DFT results

Formula  Case  Functional  Remark  Excess normal force per unit width per face along the 4.54 Å cell edge (positive in tension) [N/m]  Half the slab's total excess 2D stress perpendicular to the 4.54 Å lattice vector (tensile positive) [N/m]
substrate-free film of 2 cation layers cut parallel to (001) from crystalline TiO2 of the α-PbO2 structure type (Pbcn)  4.5 x 5.5 x 4.9 Å reference cell for hkl, uncovered surfaces  r²SCAN+rVV10  not checked against measurements; the film left that phase as it relaxed, and what it became depends on the search  0.49  -3.66